{"compound": "NH3 adsorbed on Ru(0001) already carrying 9.8 CH adsorbates per square nanometre", "system": "1.02 nm² cell", "method": "rev-vdW-DF2", "shortest N–Ru bond length between adsorbate and surface [Å]": 2.20, "d(N–H) in the adsorbate [Å]": 1.02}